DFT results

| formula | symmetry | system | theory | remark | segregation energy per As atom from the bulk to the relaxed fracture surface (negative for an embrittler) [eV] | relative change in relaxed work of separation with respect to the pure crystal [%] | relaxed cleavage energy (sum over both faces) [J/m2] |
|---|---|---|---|---|---|---|---|
| Si | Fd-3m | cleavage through a sheet of As on Si sites in the (111) plane, 7.8 As per nm² or 1 per primitive cell of the plane, neutral cell, cut between atomic planes 2.36 Å apart | HSE06 on r²SCAN geometries | not checked against measurements; the guests' form in the crystal is probably only metastable | -2.18 | -85.1 | 0.476 |